amorphous InGaZnO₄ generated with a cooling rate of 3 K/ps, O atom (bonded to 1 In, 1 Ga and 1 Zn; 2.93 Å from the defect) at an O vacancy holding one H (charge +1; as H on metal; the missing O was bonded to 1 In, 1 Ga and 2 Zn; nearest metals Zn at 1.8 Å, In at 2.2 Å, Zn at 2.3 Å, Zn at 3.0 Å and Ga at 3.1 Å); DFT (r2SCAN) (remark: such values missed their lab check; a learned potential made the glass); quadrupole coupling C_Q of ¹⁷O: 5.55 MHz; field-gradient asymmetry η: 0.40